Crystal; System; Theory; Remark; Nuclear quadrupole coupling constant C_Q of ⁶⁷Zn [MHz]
low-density amorphous structure of InGaZnO4 at 5.24 grams per cubic centimetre; "Zn atom (bonded to 4 O; 3.49 Å from the defect) at an O vacancy holding one H (charge -1; as H on metal; the missing O was bonded to 1 Ga and 2 Zn; nearest metals Zn at 1.3 Å, Zn at 1.6 Å, Ga at 1.7 Å, In at 3.1 Å and Zn at 3.5 Å)"; LAK on r2SCAN geometries; "such values missed their lab check; a learned potential made the glass; metals trap two of the electrons, and in HSE06 such forms are almost never as stable as charge +1"; -16.9